Simulation summary

r2SCAN predicts that diffusion of the pair of substitutional Cl and a vacancy on Al sites along the Σ5 (310)[001] symmetric tilt grain boundary in CsCl-type IrAl (remark: not checked against measurements) has a ΔE_seg (reference: same defect in bulk IrAl, negative = segregation favored) of -2.31 eV.